Computed values

Q: What does r²SCAN+rVV10 give for the band of the symmetric N-H stretch of weakly hydrogen-bonded NH2 bonded to Si (9 modes per cell) on β-Si3N4(0001) with 6.0 NH2/nm² and 6.0 NH/nm² (1.5 nm² per periodic cell) (remark: such values missed their lab check in r2SCAN+rVV10)?
A: The harmonic wavenumber of the band's lowest mode is 3495 cm-1 and the harmonic wavenumber of the band's highest mode is 3500 cm-1.